Calculated properties

formula & space group & case & functional & remark & result \\
\hline
La2NiZnO6 & R-3 & +3% uniaxial strain along [0001], other dimensions held & MACE-MPA-0 (machine-learned potential) & - & energy relative to the unstrained cell 7.725 meV/atom; uniaxial stress, positive in tension 6.565 GPa \\
Si$_{3}$C$_{2}$Sn & P3m1 & P = 2 GPa & DFT-LDA & doubtful: the k-mesh, or the interpolation on it, may be too coarse & density of states within about 0.2 eV of the Fermi level 0.310 states/eV per atom \\
NbCrHfN$_{3}$ & Imm2 & P = 16 GPa & DFT (PBEsol) & - & net moment 0.31 μB/atom \\
EuSi4O9 & P-6c2 & - & PBE+U & - & volume 12.3 Å³/atom \\
Ti3HfCN3 & R3m & +4.5% biaxial strain in the (0001) plane & AM05 & - & calculated band gap 0.00 eV \\
TiZnLi$_{2}$H$_{8}$ & P$\bar{1}$ & - & DFT (PBEsol) & doubtful & mean electron mass 1.44 m_e \\
SnRuBa$_{2}$O$_{6}$ & P4/mmm & +1% uniaxial strain parallel to [100] & DFT (PBE) & - & volume 14.0 Å³/atom \\
VTaBe$_{2}$C$_{2}$ & P$\bar{6}$m2 & - & DFT-LDA & - & density of states within about 0.2 eV of the Fermi level 0.462 states/eV per atom \\